formula, theory, remark, Mo-C distance in the transition state (breaking bond) [Å], C-H distance in the transition state (forming bond) [Å], magnitude of the transition state's imaginary frequency (rigid slab) [cm-1], net Bader charge on the adsorbate in the transition state [e], zero-point correction to the forward barrier [eV]
the reaction MoCp2* + H* → Mo(Cp)* + CpH* on Mo(321), rev-vdW-DF2, "the saddle is only one stage's, and another may be higher; the barrier may be far too high, as the path may not begin at the reactant's lowest pose; DFT didn't follow the whole path; the saddle is mainly another motion than the bond's breaking", 2.65, 1.10, 29, -1.86, 0.03